Ba₂MnTeO₆ [No. 225] by HSE06 (remark: not the ground state) → theoretical energy band gap 2.31 eV
AlZr6Sn [P-6m2], on the lattice of MgZr6Sn by r2SCAN → ρ(300 K) 78.5 micro-ohm cm
In₄Al₄NAs₇ [No. 160] by LDA → atomic volume 23.2 Å³ per atom
ZrPd₂Sn [No. 225] by LDA → lowest optical-branch frequency at the BZ center (negative for an imaginary mode) 85.92 cm-1
ordered ZnMo₀.₅W₀.₅S₄ [No. 3] by r²SCAN+rVV10+SOC → atomic volume 20.4 Å³ per atom
CrP [I41md], on the lattice of VP by PBEsol → net magnetization 0.22 μ_B/atom
CuIn₂ [No. 225] by PET-OMAD-S (machine-learned potential) → Poisson's ratio ν_H in the Hill approximation 0.325, polycrystalline P-wave velocity 3.571 km/s, S-wave velocity of the polycrystalline material 1.817 km/s, Debye temperature (elastic) 222.1 K
K₂MgC₂O₆ [No. 166] by r2SCAN → atomic volume 11.9 Å³ per atom
ordered Cd₀.₂₅Zn₀.₇₅O [No. 115] by MS2 → formation energy -1.24 eV/atom
half-Heusler HfRhBi by SevenNet-l3i5+D3(BJ) (machine-learned potential) → lowest optical-branch frequency at the BZ center (negative for an imaginary mode) 137.4 cm-1
PtNiS₄ [No. 10] by HSE06+D3(BJ) → formation energy -0.46 eV/atom
YZn₂Ge [No. 123] by LDA → compression modulus 93 GPa
Cu2HgSnS2Se2 [C2] by PBEsol → atomic volume 22.4 Å³ per atom
WCo₃In₂ [No. 123] by AM05 → formation energy 0.11 eV/atom
MgTi4AlC2 [P-6m2] by PBEsol → atomic volume 14.4 Å³ per atom
Mg₅ZnTeS₂Se₃ [No. 1] by LDA → formation energy -1.10 eV/atom
Ag2HgSnSSe3 [Cm] by PET-OMAD-S (machine-learned potential) → formation energy -0.21 eV/atom
Ta₃Nb₃CN₂ [No. 156] by r2SCAN → phonon-limited basal-plane resistivity at 300 K 31.01 micro-ohm cm, c-axis resistivity due to electron-phonon scattering at 300 K 29.91 micro-ohm cm, electron-phonon coupling strength λ 0.661, electronic mean free path at T = 300 K 4.219 nm
Ti2Ge5C7 [R3m], -1.2% biaxial strain in the (0001) plane by r2SCAN → lowest optical-branch frequency at the BZ center (negative for an imaginary mode) 53.27 cm-1, average ε_∞ 10.01, long-wavelength index of refraction (isotropic average) 3.163
La2AsSe [P4/mmm] by r2SCAN → ρ(300 K) 20.9 micro-ohm cm
MnGeN₂ [No. 194] by HSE06 → net magnetization 0.75 μ_B/atom
Be₃Zn₂Se₂Te₃ [No. 160] by r2SCAN → lowest optical-branch frequency at the BZ center (negative for an imaginary mode) 40.17 cm-1
Si₅C [No. 156], external pressure of 4 GPa by MEAM (force field) (remark: without LO-TO splitting) → highest optical phonon frequency at Γ 848 cm-1
Hf₂Ti₂CN₃ [No. 164], at the lattice parameters of Hf₂Zr₂CN₃ by OFR2 → density of states within about 0.2 eV of the Fermi energy 0.344 states/eV per atom